Calculated properties

At the r2SCAN+rVV10 level, Rb₂CuIrCl₆ (space group P-3m1) shows a quadrupole coupling size (Cu) of 3.98 MHz, a highest NQR line (Cu) of 1.99 MHz, a field gradient Vzz (Cl) of 17.4 ×10²¹ V/m², a field gradient's asymmetry (Cl) of 0.31, a quadrupole coupling size (Cl) of 34.3 MHz and a highest NQR line (Cl) of 17.4 MHz.
According to r2SCAN meta-GGA, Mn2Ru3Al (space group Cmmm) has a states at the Fermi level of 0.64 per eV per atom.